DFT results

Y₁₀CdAg (I4/mmm) | PET-MAD-S 1.6 (machine-learned potential) | bulk modulus 41 GPa
MnCo₃Ga₄ (1 1 0) surface (P4/mmm), 9.9 Å thick film | r²SCAN | density of states within about 0.2 eV of the Fermi level 0.435 states/eV per atom | spin polarisation near the Fermi level -10.30 % | largest spin moment on one atom 4.105 μB